Q: What does r²SCAN+rVV10 give for the band of the bend of OH bonded to Ga and In (the higher in wavenumber of 2 such; one mode per cell) at the reacting site after the step O-H* + O-Si(SiCl3)Cl2* → (O)2Si(SiCl3)Cl* + HCl (earlier: Si2Cl6 binds at O-H and loses Cl as HCl; SiCl3 = trichlorosilyl) on amorphous InGaZnO4 slab bearing 6.9 OH per square nanometer of surface (1.2 nm² cell) (remark: such values missed their lab check in r2SCAN+rVV10; one small patch, and a learned potential made the glass; the product may have lower forms)?
A: The vibrational frequency in the harmonic approximation is 974 cm-1 and the ν̃_harm with H replaced by ²H is 731 cm-1.

Q: What does r²SCAN+rVV10 give for the band of the C-H stretch of CH3 bonded to N (the highest in wavenumber of 4 such; 2 modes per cell) at the reacting site after the step Ti(NMe2)4 → Ti(NMe2)3* + NMe2* on clean Ru(0001) surface (1.0 nm² cell) (remark: such values missed their lab check in r2SCAN+rVV10; the product may have lower forms)?
A: The harmonic vibrational frequency (intensity-weighted average) is 3114 cm-1, the anharmonicity-corrected wavenumber (Morse model) is 2983 cm-1 and the ν̃_harm with H replaced by ²H is 2299 cm-1.

Task: estimate the PBEsol at r²SCAN's lattice result for C_N-C_N in wurtzite aluminium nitride (P6_3mc) (charge +3, Cs symmetry, local vibrational mode: the only one, mainly a stretch of C-C).
Answer: vibrational frequency in the harmonic approximation 1404 cm-1

Q: What does HSE06 at r²SCAN's lattice give for Ga_i-B_Ga in wurtzite gallium mononitride (charge +1, Cs symmetry, local vibrational mode: the highest of 2, mainly a stretch of N-B)?
A: The vibrational frequency in the harmonic approximation is 1835 cm-1.

Q: What does r²SCAN+rVV10 give for the band of the Ir-H stretch of IrH bonded to 9 Ir and Si (one mode per cell) at the reacting site after the step SiH3* → SiH2* + H* (earlier: SiH4 dissociates at its bond to H) on clean Ir(111) surface (1.0 nm² cell) (remark: such values missed their lab check in r2SCAN+rVV10; one H had left the Si atom beforehand, which the equation doesn't show; the product may have lower forms)?
A: The vibrational frequency in the harmonic approximation is 2140 cm-1, the anharmonicity-corrected wavenumber (Morse model) is 2060 cm-1 and the ν̃_harm with H replaced by ²H is 1517 cm-1.

Q: What does rev-vdW-DF2 give for the band of the symmetric Hf-O stretch of O bonded to C and Hf (one mode per cell) at the reacting site after the step O-Hf(OMe)3* → O-HfH(OMe)2* + H2C=O (earlier: Hf(OMe)4 monomer binds at O-H and loses OMe as MeOH) on hydroxylated (101) face of α-cristobalite SiO2 with 4.9 OH nm⁻² present as single silanols (1.6 nm² cell) (remark: such values missed their lab check in r2SCAN+rVV10; the product may have lower forms; less sure, as it couples to atoms that were held)?
A: The vibrational frequency in the harmonic approximation is 480 cm-1.

Q: What does DFT (PBEsol) give for the band of the Hf-O stretch of OH bonded to Hf (one mode per cell) at the reacting site before the step O-H* + TiCl4 → O-TiCl3* + HCl on hydroxylated m-HfO2(-111) with 2.3 terminal and 2.3 bridging OH groups per nm² (1.3 nm² cell) (remark: such values missed their lab check in r2SCAN+rVV10; less sure, as it couples to atoms that were held)?
A: The vibrational frequency in the harmonic approximation is 513 cm-1.

Q: What does DFT (PBEsol) give for the band of the bend of OH bonded to Si (mixed with the Si-O stretch of OH bonded to Si; motion of the slab's own bonds; one mode per cell) at the reacting site after the step O-H* + Hf(NMe2)4 → O-Hf(NMe2)3* + HNMe2 on Si0.5Ge0.5(100) with OH on the Si atom and H on the Ge atom of every dimer, alternating sides along the row (1.2 nm² cell) (remark: one random arrangement of the alloy; the product may have lower forms)?
A: The vibrational frequency in the harmonic approximation is 865 cm-1.